Calculated properties

Task: estimate the LC-ωPBE-D3(BJ)/SMD//B3LYP-D4 result for the aqueous cleavage of the Si-O bond of Si(C(CH3)3)(CH3)2-OSiH3 (a cluster model of a silylated oxide or low-k film) by OH⁻ (3 further explicit waters, etchant at 1 mol/L, associative path) (remark: this method missed its lab check).
Answer: ΔG‡ at 25 °C (maximum rise in G from the reactants or any prior minimum) 100.5 kJ mol⁻¹ and log10(k<sub>Eyring</sub>/s⁻¹) per bond at 25 °C with 1 mol/L etchant -4.8

Q: What does G0W0@ωB97X-D3(BJ)//ωB97X-D3(BJ) give for gaseous AlCl3(OH2) (name: aquatrichloroaluminium) (remark: not checked against measurements)?
A: The binding energy of occupied level 8, counted from the highest, with levels of like energy grouped is 22.1 eV, the binding energy of occupied level 9, counted from the highest, with levels of like energy grouped is 24.7 eV, the binding energy of occupied level 10, counted from the highest, with levels of like energy grouped is 25.1 eV and the binding energy of occupied level 11, counted from the highest, with levels of like energy grouped is 35.8 eV.